Within DFT-HSE06, a pair made of O-site N and a vacant Al site in alpha-Al2O3 (defect charge -3, electron spin 1/2, point symmetry ~C1) is found to have a total spin population on the Al atoms of 0.01 electrons, a total spin population on the N atoms of 0.87 electrons and a total spin population on the O atoms of 0.12 electrons.